Calculated properties

With r²SCAN on HSE06 geometries, we obtain for the O–Cd complex (O_P–Cd_Ga) in gallium phosphide (q = -1, S = 1/2, approximately C_3v symmetry) (remark: this charge is never the stable one; probably depends on the cell's size) a total cadmium spin population of 0.05 electrons, a total gallium spin population of 0.49 electrons, a total oxygen spin population of 0.08 electrons and a total phosphorus spin population of 0.37 electrons. Calculations on the P–Cd complex (P_N–Cd_Ga) in gallium nitride (q = 0, S = 1/2, approximate Cs symmetry) with r²SCAN on HSE06 geometries yield a total cadmium spin population of 0.09 electrons, a total gallium spin population of 0.02 electrons, a total nitrogen spin population of 0.44 electrons and a total phosphorus spin population of 0.45 electrons.